Simulation summary

Formula, Symmetry, Theory, Result, measured
Pt9TaSc2, "P4/mmm, no. 123", r2SCAN meta-GGA, mean interband ε2 from 800 to 2500 nm 23, -
Bi2Ba3O, "Cmcm, no. 63", r2SCAN+rVV10, "electrons per atom (filled shells, Ba 5p) 5.9; band centre from the Fermi level (filled shells, Ba 5p) -13.28 eV; electrons per atom (filled shells, Bi 6s) 1.9; band centre from the Fermi level (filled shells, Bi 6s) -9.97 eV; electrons per atom (filled shells, Bi 6p) 4.3; band centre from the Fermi level (filled shells, Bi 6p) -1.32 eV", -
NpLaF6, "Imm2, no. 44", r2SCAN shifted to the HSE06 gap, refractive index at 589 nm (along a) 1.67; refractive index at 589 nm (along b) 1.67; refractive index at 589 nm (along c) 1.66, -
Rb2AgS3C3N3, "P21/c, no. 14", r2SCAN meta-GGA, "electrons per atom (filled shells, N 2p) 3.7; band centre from the valence band top (filled shells, N 2p) -3.44 eV; electrons per atom (filled shells, S 3p) 4.3; band centre from the valence band top (filled shells, S 3p) -2.67 eV", -
C, "Immm, no. 71", r2SCAN+rVV10, nearest neighbours (C–C) 1.38 Å, -
FeTaB3, "Cmcm, no. 63", r2SCAN meta-GGA, log moment slope with log volume 3.68; hydrostatic bulk modulus 267 GPa, -
ZnAgRu, "P4/nmm, no. 129", r2SCAN meta-GGA, "electrons per atom (filled shells, Ru 4d) 7.4; band centre from the Fermi level (filled shells, Ru 4d) -2.88 eV; electrons per atom (filled shells, Ag 4d) 9.9; band centre from the Fermi level (filled shells, Ag 4d) -5.05 eV; electrons per atom (filled shells, Zn 3d) 10; band centre from the Fermi level (filled shells, Zn 3d) -7.43 eV", -
Zn3AuNi2Zr2Hf, "Amm2, no. 38", r2SCAN meta-GGA, states at Fermi level with spin-orbit coupling 0.56 per eV per atom, -
BiAsO4, I41/amd, r2SCAN shifted to the HSE06 gap, refractive index at 589 nm (across c) 2.07; refractive index at 589 nm (along c) 2.16, "BiAsO4 (tetrarooseveltite, scheelite type, I41/a): refractive index = 2.2 (at 589 nm, mean index); BiAsO4 (β, I41/a): refractive index = 2.2 (at 589 nm, only one index listed)"
Yb2Cu3Te4O12Cl4, "P-1, no. 2", r2SCAN+U+rVV10, mean Bader basin volume (Yb) 12.0 Å³; mean Bader basin volume (Cu) 10.2 Å³; mean Bader basin volume (Te) 18.2 Å³; mean Bader basin volume (Cl) 26.0 Å³; mean Bader basin volume (O) 13.1 Å³, -
Sn3Ba2Sb6, "Pnma, no. 62", r2SCAN+rVV10, mean electron mass 0.35 m_e, -
In2SbAs, P-4m2, r2SCAN+rVV10, "band centre from the Fermi level (filled shells, Sb 5p) -2.45 eV; electrons per atom (filled shells, As 4s) 1.5; band centre from the Fermi level (filled shells, As 4s) -10.86 eV; electrons per atom (filled shells, As 4p) 3.7; band centre from the Fermi level (filled shells, As 4p) -2.79 eV", -
Rh4TiMg3, "R-3m, no. 166", r2SCAN meta-GGA, mean Bader basin volume (Mg) 5.1 Å³; mean Bader basin volume (Ti) 9.4 Å³; mean Bader basin volume (Rh) 23.1 Å³, -
Y3Ni3Al, Cmcm, r2SCAN meta-GGA, unscreened plasma energy of free electrons 3.05 eV; least unscreened plasma energy over polarisations 2.53 eV; lowest plasmon 13.58 eV; plasmonic quality −ε1/ε2 at 633 nm 0.19; sunlight absorbed by an opaque piece 38 %; daylight through a 10 nm film 27 %, -
Al3Au5La2, "Ibam, no. 72", r2SCAN meta-GGA, volume 21.2 Å³/atom, -
AuRhSr2, "P21/m, no. 11", r2SCAN meta-GGA, wavelength (dip in reflectance) 480 nm; reflectance (dip in reflectance) 47 %, -